Computed values

Calculations on Fe2WNb3 (P4/mmm, No. 123) with MACE-MPA-0 (machine-learned potential) yield a bulk modulus of 210 GPa. Calculations on Zn3IrTa4 (Pmmm, No. 47) with HISS yield a bulk modulus of 200 GPa.